K5BiO5 (C2) | r2SCAN | mean atomic volume 19.8 Å³ per atom
BaPrAgSe2S (Cmcm) | HSE06 (remark: 4f levels left out) | calculated min. direct gap 2.49 eV
Ba2CuZn3 (Fmmm) | r2SCAN | width of the hyperbolic region 0.00 eV | mean imaginary dielectric constant ε₂ due to interband transitions at wavelengths of 800 to 2500 nm 36
Na2Cu2Si4O11 (P-1) | r2SCAN | hole eff. mass (b direction) 1.7 m_e | m* of holes at 9° from the normal to (100) 29 m_e
Mg3Pt2Zn (Cmmm) | r2SCAN | heat of formation -0.65 eV per atom
NiRhB (Fdd2) | r2SCAN | mean Bader effective charge QB of Ni 0.18 e | mean Bader effective charge QB of Rh -0.23 e | mean Bader effective charge QB of B 0.04 e
TiCuSi2 (P4/nmm) | r2SCAN | real part of the dielectric function at 633 nm 1.8 | dielectric loss factor ε″ at 633 nm wavelength 26
TlAg2RhCl8 (P2/m) | r2SCAN+rVV10 | average Bader volume of Tl 19.3 Å^3 | average Bader volume of Ag 18.4 Å^3 | average Bader volume of Rh 13.3 Å^3 | average Bader volume of Cl 26.3 Å^3